Calculated properties

a-SiO$_{2}$ (4.1 OH/nm²), MoO2Cl2 adsorbed on a full inhibitor layer of trimethoxy(propyl)silane (bound by Si(nPr)(OMe)3 + H* → SiC5H13O2* + CH4O; 2.8 per nm²), less one molecule per cell,, 1.45 nm² cell; ωB97M-V//r2SCAN+rVV10 (remark: not checked against measurements; one patch of a glass that a learned potential made; the slab has a lower form); ΔE$_{ads}$ for the molecularly adsorbed state (negative = stable): -0.86 eV